Simulation summary

Bi(NMe2)3 adsorbed on bare Cu(111), coverage 0.67 per nm², intact by r2SCAN+rVV10 (remark: this method missed its lab check; partly dissociated, with a bond stretched by over 18%; at best metastable, as a reacted form is lower in r2SCAN+rVV10) → adsorption energy (negative if bound) -2.45 eV
LaOs4B4 (space group P42/n), r2SCAN structure by DFT (r2SCAN) → mean Fermi velocity 1.97 ×10⁵ m/s
clean amorphous InGaZnO4 surface, surface Zn atom (bonded to 3 O, and to N of the adsorbate; 1.6 Å below the adsorbate-free surface's top heavy atom) beside intact adsorbed NH3, adsorbate coverage of 0.86 per nm² by r2SCAN+rVV10 (remark: one small patch, and a learned potential made the glass) → shortest bond length Zn-O 1.90 Å, longest bond length Zn-O 2.05 Å, bond length Zn-N (to the adsorbate) 2.04 Å
Ni2TaAl (space group Fm-3m) by TASK (remark: not checked against measurements; the lattice has imaginary phonons at 295 K in one or more functionals) → ballistic conductance per area (across the (001) plane) 0.588 ×10¹⁵ S/m², ballistic conductance per area (across the (110) plane) 0.625 ×10¹⁵ S/m², ballistic conductance per area (across the (111) plane) 0.659 ×10¹⁵ S/m², ballistic conductance per area (mean over all planes) 0.629 ×10¹⁵ S/m²